Crystal; System; Method; Quadrupole coupling eQVzz/h of ⁶⁷Zn [MHz]; Net spin on the atom (in its Voronoi cell) [electrons]
wurtzite OZn; rhodium substitutional on zinc (Rh_Zn), charge +1, spin 1, about C3v symmetry, nucleus: Zn with 4 O at 1.96 to 1.97 Å, 3.34 Å from the atom with the most spin, mean of 6 alike; r2SCAN on HSE06 geometries; 6.35; 0.009